CI₃F (Pnma) was studied in r2SCAN+D3(BJ) (remark: doubtful), where its me* equals 1.90 m_e. Within HSE06 hybrid DFT, Cs2KGaF6 (Fm-3m) (+1% uniaxial strain along [001]) is found to have a me* of 0.47 m_e. AlZn₃ScO₆ (R3m) (at 4.5 GPa) was studied in SCAN, where its me* equals 0.36 m_e. GeH₂Cl₂ (C2/m) was studied in r2SCAN+rVV10, where its me* equals 0.53 m_e. SnO (Cmce) was studied in r2SCAN+rVV10, where its me* equals 0.30 m_e. Within DFT (PBEsol), Lu₂CN₂O₂ (P6₃/mmc) is found to have a me* of 0.62 m_e. Within r2SCAN meta-GGA, K4ThSe4 (C2/m) is found to have a me* of 0.55 m_e. Ga5Al3N8 (R3m) was studied in DFT (PBEsol), where its me* equals 0.22 m_e. Cd₅Mg₂S₅Se₂ (Cm) was studied in DFT (PBEsol), where its me* equals 0.14 m_e. AlCdAgTe₃ (Cm) (+0.8% biaxial strain in the (001) plane) was studied in MS0, where its me* equals 0.11 m_e. ZrTeSe₄ (C2/m) (-1.5% biaxial strain in the (100) plane) was studied in r2SCAN+D3(BJ) (remark: doubtful), where its me* equals 0.19 m_e. Within vdW-DF3-opt2, CdLiRbSe₂ (I4̄m2) is found to have a me* of 0.17 m_e.